HSE06 at r²SCAN's lattice predicts that the beryllium-calcium pair (Be_{Ga}–Ca_{Ga}) in beta-Ga₂O₃ [C2/m] (charge state 0, on 6-fold and 4-fold coordinated Ga sites, C1 symmetry) has a mean separation of the defect's beryllium atom from 2 neighbouring oxygen atoms of 1.572 Å and a length of the defect's O-O bond of 1.474 Å.